{"compound": "hydroxylated monoclinic HfO2(-111), with 2.3 terminal OH, 2.3 bridging OH and 2.3 H2O per nm²", "system": "C atom (in C4H10AlO; bonded to H, O and 2 C) of the adsorbed product of the step O-H* + AlMe2(OiPr) → O-AlMe(OiPr)* + CH4, coverage 0.76 per nm²", "method": "r2SCAN ΔSCF on r2SCAN+rVV10 geometries", "remark": "its lab check passed, but had no case like this; the product may have lower forms", "C 1s binding energy (referenced to the vacuum level of the adsorbate-free surface, calibrated to one measured line) [eV]": 291.43}
{"compound": "(101)-oriented α-cristobalite SiO2 with a single-silanol surface concentration of 4.9 × 10¹⁴ cm⁻²", "system": "C atom (in a molecule with no bond to the surface; bonded to 3 H and C; one of 4 alike) of intact adsorbed Pd(acac)2, coverage 0.61 per nm²", "method": "r2SCAN ΔSCF on r2SCAN+rVV10 geometries", "remark": "its lab check passed, but had no case like this", "C 1s binding energy (referenced to the vacuum level of the adsorbate-free surface, calibrated to one measured line) [eV]": 290.71}
{"compound": "bare, unpassivated amorphous Al2O3", "system": "C atom (in C2H5Zn; bonded to 2 H, C and Zn) of reacted ZnEt2 (split into C2H5Zn (on O) and C2H5 (on Al)), coverage 0.90 per nm²", "method": "PBEsol ΔSCF on r2SCAN+rVV10 geometries", "remark": "its lab check passed, but had no case like this; one small patch, and a learned potential made the glass; other products may be lower", "C 1s binding energy (referenced to the vacuum level of the adsorbate-free surface, calibrated to one measured line) [eV]": 289.47}
{"compound": "O(2×1)/W(110) with threefold-hollow adsorption at θ_O = 0.5", "system": "C atom (in C2H5Zn; bonded to 3 H and C) of the adsorbed product of the step ZnEt2 → ZnEt* + Et*, coverage 0.88 per nm²", "method": "PBEsol ΔSCF on r2SCAN+rVV10 geometries", "remark": "its lab check passed, but had no case like this; the product may have lower forms", "C 1s core-level binding energy relative to EF (calibrated against one experimental peak) [eV]": 284.30}
{"compound": "hydroxylated m-ZrO2(-111) at a bridging OH coverage of 4.5 nm⁻²", "system": "C atom (bonded to O and Ru; one of 3 alike) of intact adsorbed tricarbonyl(1,3-cyclohexadiene)ruthenium, coverage 0.75 per nm²", "method": "HSE06 ΔSCF on r2SCAN+rVV10 geometries", "remark": "its lab check passed, but had no case like this", "C 1s binding energy (referenced to the vacuum level of the adsorbate-free surface, calibrated to one measured line) [eV]": 292.93}
{"compound": "beta-Ga2O3 (010) (clean surface)", "system": "C atom (in C4H12NSi; bonded to 3 H and N; 2.3 Å above the adsorbate-free surface's top heavy atom) of reacted SiMe2(NMe2)2 (split into C4H12NSi (on Ga and O) and C2H6N (on Ga)), coverage 0.73 per nm²", "method": "HSE06 ΔSCF on r2SCAN+rVV10 geometries", "remark": "its lab check passed, but had no case like this; the surface is metastable, as it has a lower form; other products may be lower", "C 1s binding energy (referenced to the vacuum level of the adsorbate-free surface, calibrated to one measured line) [eV]": 291.36}
{"compound": "adsorbate-free cubic-phase TaN(100) with structural distortion", "system": "C atom (in C2H6N; bonded to 3 H and N; one of 2 alike) of reacted Sn(NMe2)4 (split into C6H18N3Sn (on Ta) and C2H6N (on Ta)), coverage 0.65 per nm²", "method": "r2SCAN ΔSCF on r2SCAN+rVV10 geometries", "remark": "its lab check passed, but had no case like this; the thin slab distorts; the surface is metastable, as it has a lower form; the slab is probably too thin, so it may be 0.4 eV off; other products may be lower", "C 1s core-level binding energy relative to EF (calibrated against one experimental peak) [eV]": 286.00}
{"compound": "F-terminated Si(100)-(2×1) (one F per dimer atom)", "system": "C atom (bonded to 3 H and Al; one of 2 alike) of intact adsorbed AlMe2(OiPr), coverage 0.85 per nm²", "method": "r2SCAN ΔSCF on r2SCAN+rVV10 geometries", "remark": "its lab check passed, but had no case like this; at best metastable, as a reacted form is lower", "C 1s binding energy (referenced to the vacuum level of the adsorbate-free surface, calibrated to one measured line) [eV]": 289.67}
{"compound": "bare (110)-oriented molybdenum surface", "system": "C atom (bonded to 2 H, and to 3 Mo of the surface) of intact adsorbed CH2, coverage 0.89 per nm²", "method": "RPBE ΔSCF on r2SCAN+rVV10 geometries", "C 1s core-level binding energy relative to EF (calibrated against one experimental peak) [eV]": 283.46}